{"compound": "3C-SiC", "space_group": "F-43m, No. 216", "system": "interstitial Si (Si_i), 3C polytype, charge +2, spin 1, about C3v symmetry, nucleus: Si with 4 C at 1.82 to 2.01 Å and 1 Si at 2.38 Å, 2.38 Å from the atom with the most spin, mean of 3 alike", "method": "PBEsol on HSE06 geometries", "remark": "the ground state is unsure; the cell is far too small for this state", "Voronoi atomic spin population ρ [electrons]": 0.031}
{"compound": "o-HfO2", "space_group": "Pca21, No. 29", "system": "substitutional Zr on the Hf site complexed with an O vacancy (Zr_Hf–V_O), charge +1, spin 1/2, on the O site with 3 Hf at a mean 2.10 Å, about C1 symmetry, nucleus: Hf with 7 O at 2.04 to 2.26 Å, 6.43 Å from the atom with the most spin", "method": "hybrid DFT (HSE06)", "remark": "the electron may be partly the host's own", "Voronoi atomic spin population ρ [electrons]": 0.004, "integrated d spin density inside the atomic PAW sphere [electrons]": 0.003}